## C5Ge2Si5 [Cm], external pressure of 16 GPa
DFT (LDA) results
DOS within ~0.4 eV of E_F: 0.250 states/eV per atom

## AsCdClSi [P3m1]
DFT (r2SCAN) results
theoretical electronic band gap: 0.0 eV

## BN [P63/mmc], +3.6% biaxial strain in the (0001) plane, other dimensions held
HSE03 results
theoretical electronic band gap: 4.3 eV
expt.: unstrained BN (hexagonal, P63/mmc): band gap = 6.4 eV (approximate)

## O6PbSrTi2 [Pmm2], -1.5% (010) biaxial strain
DFT (PBE) results
remark: doubtful
m_e*: 0.64 m_e

## antimony selenide [Pnma], +0.75% (100) biaxial strain
PBE+D3(BJ) results
m_e*: 0.17 m_e
expt.: unstrained Sb2Se3 (Pnma): electron mass = 2.2 m_e

## F4HgMg [Cmmm], +1.6% biaxial (100) strain at constant perpendicular cell length
DFT (PBE) results
total energy per atom referenced to zero strain: 3.967 meV atom⁻¹
half-trace of the in-plane stress tensor (compression negative): 3.244 GPa

## Li2GeWO6 [P4/m]
hybrid DFT (HSE06) results
theoretical smallest direct gap: 3.608 eV

## Nb3S8Ti [C2/m]
DFT (PBE) results
DOS within ~0.4 eV of E_F: 0.534 states/eV per atom

## TiW6 [Fmmm]
DFT (PBEsol) results
volume per atom: 16 A^3/atom

## cadmium metastannate [Pnma]
DFT (r2SCAN) results
energy relative to the Cm phase: -122.2 meV atom⁻¹

## GaLuN3Y [Imm2], external pressure of 3 GPa
DFT (PBE) results
theoretical smallest direct gap: 1.661 eV

## AuLa2Si4Ti3 [P-4m2]
DFT (LDA) results
density ρ: 6.498 g/cm³
avg. NN distance r_NN: 2.640 Å
a: 4.108 Å
lattice constant c: 11.06 Å
Ti-site bond length averaged over the 4 nearest neighbours: 2.571 Å